We ran HSE06 on vacancy-ordered double perovskite cesium hafnium iodide(331) surface (terminated by 2 I (out of CsI3) over CsI (out of CsI3) and Hf, from the bulk band edges) and found that its ionization potential (IP) is 6.4 eV.
When Ag2InGaS4(101) surface (I-4, #82) (terminated by Ag over S, from the bulk band edges) is calculated with HSE06, the ionization potential (IP) is 6.3 eV.
We ran HSE06 on the (101) surface of Ag2GaAlTe4 (I-4) (ending in Te over Al, from the bulk band edges) and found that its ionization potential (IP) is 5.6 eV.
We ran HSE06 on CoInTiS3(10-2) surface (P21/m, #11) (terminated by S (out of TiS) over Ti (out of TiS) and InS, from the bulk band edges) and found that its ionization potential (IP) is 5.5 eV.
When palmierite-type Ba3Nb2O8(01-15) surface (terminated by O over 2 O, from the bulk band edges) is calculated with r²SCAN, the ionization potential (IP) is 6.5 eV.
We ran r²SCAN on FeCr2Se4(001) surface (C2/m, #12) (terminated by Se over Cr, from the bulk band edges) and found that its ionization potential (IP) is 5.3 eV.
When AgSiF5(110) surface (C2/c, #15) (terminated by Ag over F, from the bulk band edges) is calculated with r²SCAN, the ionization potential (IP) is 7.5 eV.
When NdBi2O4Cl(001) surface (P4/mmm, #123) (terminated by a half layer of Cl over Bi, from the bulk band edges) is calculated with HSE06 (remark: 4f levels left out), the ionization potential (IP) is 7.5 eV.
When the (010) facet of NaLiCO3 (lithium sodium carbonate) (P1, #1) (terminated by Li over 2 Li, from the bulk band edges) is calculated with HSE06, the ionization potential (IP) is 6.9 eV.
When BaVAs2O8(100) surface (P21/c, #14) (terminated by O over O, O and BaAs, from the bulk band edges) is calculated with r2SCAN+U, the ionization potential (IP) is 7.0 eV.
We ran r²SCAN on La3BeAlS7(10-10) surface (P63, #173) (terminated by a half layer of Al over S, from the bulk band edges) and found that its ionization potential (IP) is 5.4 eV.
When the (10-14) surface of rhombohedral SbI3 (R-3) (ending in half a plane of I over SbI2, from the bulk band edges) is calculated with HSE06, the ionization potential (IP) is 6.4 eV.